rev-vdW-DF2 gives the band of the bend of OH bonded to Si (mixed with the Si-O stretch of OH bonded to Si; motion of the slab's own bonds; one mode per cell) at the reacting site after the step O-MoOCl3* + H2S → O-MoOCl2(SH)* + HCl (earlier: MoOCl4 binds at O-H and loses Cl as HCl) on α-cristobalite SiO₂(101) with a single-silanol density of 4.9 nm⁻² (1.6 nm² surface cell) (remark: such values missed their lab check in r2SCAN+rVV10; the product may have lower forms; less sure, as it couples to atoms that were held) a vibrational frequency in the harmonic approximation of 854 cm^-1.
r²SCAN+rVV10 predicts that the band of the symmetric Si-Cl stretch of Cl bonded to Si (mixed with the Hf-O stretch of O bonded to Hf and Si; Si-Si stretch of Si bonded to three Cl and Si; the higher in wavenumber of 2 such; one mode per cell) at the reacting site after the step O-H* + Si2Cl6 → O-Si(SiCl3)Cl2* + HCl (SiCl3 = trichlorosilyl) on hydroxylated (-111)-oriented monoclinic HfO₂ surface with 2.3 × 10¹⁴ terminal and 2.3 × 10¹⁴ bridging OH per cm² (1.3 nm² surface cell) (remark: such values missed their lab check in r2SCAN+rVV10; the product may have lower forms) has a vibrational frequency in the harmonic approximation of 529 cm^-1 and an ω_harm (D in place of H) of 531 cm^-1.
PBEsol gives the band of the antisymmetric Si-H stretch of SiH3 bonded to Si (2 modes per cell) at the reacting site after the step SiH3CH3(g) → SiH3* + CH3* (at the two atoms of one dimer (bare Si and bare Si)) on (2×1) Si(001) with H termination everywhere else (2.4 nm² surface cell) (remark: the product may have lower forms) a harmonic band position averaged over modes with intensities as weights of 2141 cm^-1.
PBEsol gives the band of the symmetric C-H stretch of CH3 bonded to N (one mode per cell) at the reacting site after the step SiMe3(NMe2) → SiMe3* + NMe2* on clean β-Si₃N₄(0001) surface (1.5 nm² surface cell) (remark: such values missed their lab check in r2SCAN+rVV10; the product may have lower forms) a vibrational frequency in the harmonic approximation of 2893 cm^-1.